{"formula": "0.8 µm GaAs film with a doping density of 1 × 10^15 cm^-3", "xc": "GGA-PBEsol", "excess energy over the binary phases [meV per atom]": 0.0}
{"formula": "ZnIr₂Se₄", "sg": "Fd3̄m", "xc": "HSE", "calculated smallest valence-to-conduction band separation at the same k-point [eV]": 1.69}
{"formula": "Tl₂MoO₄", "sg": "C2", "xc": "an optimally tuned hybrid with spin-orbit coupling", "calculated E_gap [eV]": 5.24}
{"formula": "Nb6Mo3O18(SeO3)4(SeO4)2", "sg": "C2", "xc": "HSE06+D3", "calculated E_gap [eV]": 3.94}
{"formula": "CdSc₂S₄ thiospinel", "xc": "r²SCAN+rVV10", "calculated E_gap [eV]": 1.32, "expt.": "optical gap = 2.3 eV (spinel, optical absorption)"}
{"formula": "BaAu₂", "sg": "P6/mmm", "xc": "r²SCAN+rVV10", "magnetization M [Bohr magnetons per atom]": 0.00}
{"formula": "diamond NV⁻ colour centre with germanium in the cap position and strain components of −1.4%, +0.4% and +1%", "xc": "PBE (216 sites)", "spin-Hamiltonian parameter D [MHz]": 2232}
{"formula": "CaAuPb", "sg": "F4̄3m", "xc": "r²SCAN", "energy relative to the most stable decomposition products [meV per atom]": 16, "N(EF) [per eV per atom]": 0.67}
{"formula": "LaAcTh4", "sg": "P3m1", "case": "(0001) surface", "xc": "r²SCAN+rVV10", "E_surf [J m-2]": 0.76}
{"formula": "LuCu₂InO₄", "sg": "P3̄m1", "xc": "r²SCAN", "atomic volume [A^3/atom]": 14.1}
{"formula": "Si: silicon with 1 F and 2 Si added, structure b611bf", "xc": "PBEsol", "energy relative to the initial configuration [eV]": -0.43}
{"formula": "Sr(NH₂)₂", "sg": "I4₁/amd", "xc": "HSE", "calculated smallest valence-to-conduction band separation at the same k-point [eV]": 3.89}